Computed values

Within r2SCAN, potassium platinum sulfide (K2PtS2) in Immm (for T = 600 K) is found to have a lattice thermal conductivity along the a axis of 3.6 W/(m·K), a κ_lat (b axis) of 0.86 W/(m·K) and a lattice thermal conductivity κ_l in the c direction of 0.89 W/(m·K).
sodium silver zirconium fluoride (NaAgZr2F11) in P-1 was studied in r2SCAN, where its root-mean-square displacement of Na along one axis at 298 K equals 0.165 Å, its root-mean-square displacement of Ag along one axis at 298 K equals 0.105 Å, its root-mean-square displacement of Zr along one axis at 298 K equals 0.104 Å and its root-mean-square displacement of F along one axis at 298 K equals 0.166 Å.
L12 Pd3Sn was studied in r2SCAN, where its root-mean-square displacement of Pd along one axis at 0 K equals 0.038 Å and its root-mean-square displacement of Sn along one axis at 0 K equals 0.036 Å.
Within r2SCAN, intermetallic SrAu2Ga2 in P4/nmm is found to have a phonon energy at which the cumulative resistivity at 77 K reaches 50% of its total of 5.1 meV.
K2Ge(IO3)6 in R-3 (for T = 600 K) was studied in r2SCAN, where its κ_L ∥ a (within one 100 nm grain) equals 1.1 W/(m·K), its κ_L ∥ b (within one 100 nm grain) equals 1.1 W/(m·K) and its κ_L ∥ c (within one 100 nm grain) equals 0.92 W/(m·K).
Within r²SCAN + SOC, tantalum platinum sulfide (Ta2Pt3S8) in Pbam (remark: The undoped crystal's own electrons and holes change the coefficient by 10 μV/K or more up to 10¹⁸ per cm³ at 600 K and up to 10¹⁹ at 900 K, and the second set's often at heavier doping and lower temperature too. Those values, of which some even have their sign reversed, hang on the gap, and on giving electrons and holes the same relaxation time. r2SCAN usually makes a gap too narrow. HSE06 gives these bands a gap of 1.15 eV) is found to have an intrinsic σ/τ along the a axis at 600 K of 0.0014 ×10¹⁸ per Ω m s, an intrinsic σ/τ along the a axis at 900 K of 0.032 ×10¹⁸ per Ω m s, a σ_bb/τ at zero doping and T = 600 K of 0.0011 ×10¹⁸ per Ω m s, a σ_bb/τ at zero doping and T = 900 K of 0.023 ×10¹⁸ per Ω m s, a σ_cc/τ at zero doping and T = 600 K of 0.0076 ×10¹⁸ per Ω m s and a σ_cc/τ at zero doping and T = 900 K of 0.18 ×10¹⁸ per Ω m s.
strontium calcium titanium oxide (SrCaTi2O6) in Pmc21 was studied in r2SCAN, where its high-frequency dielectric constant equals 5.44, its n equals 2.33, its birefringence magnitude equals 0.042, its below-gap reflectance equals 0.160, its α_el equals 16.5 Å³ per formula unit and its highest polar LO phonon frequency equals 806 1/cm.
P-type transport in barium zinc platinum oxide (Ba3ZnPtO6) in R-3c was studied in HSE06 + SOC, where its Seebeck coefficient at 900 K and a carrier concentration of 1e+18 cm⁻³ equals 774 μV K⁻¹, its Seebeck coefficient at 900 K and a carrier concentration of 1e+19 cm⁻³ equals 575 μV K⁻¹, its Seebeck coefficient at 900 K and a carrier concentration of 1e+20 cm⁻³ equals 376 μV K⁻¹ and its Seebeck coefficient at 900 K and a carrier concentration of 1e+21 cm⁻³ equals 173 μV K⁻¹.
Be2SnSiP4 in I-4 was studied in r2SCAN, where its rms displacement of P along c at 298 K equals 0.076 Å and its u_rms of P perpendicular to c at 298 K equals 0.075 Å.
Within r²SCAN + SOC, defect chalcopyrite cadmium gallium telluride in I-4 is found to have an intrinsic σ/τ along the a axis at 900 K of 0.0015 ×10¹⁸ per Ω m s and a σ_cc/τ at zero doping and T = 900 K of 0.0014 ×10¹⁸ per Ω m s.
BiNi2ScO6 in R3 was studied in r²SCAN+U and HSE06, where its C15 equals 0.0 GPa.
Within HSE06, lithium rhodium hydride (Li3RhH4) in Cmcm is found to have a high-frequency dielectric constant of 8.71, a n of 2.95, a birefringence magnitude of 2.092, a below-gap reflectance of 0.244 and an α_el of 12.6 Å³ per formula unit.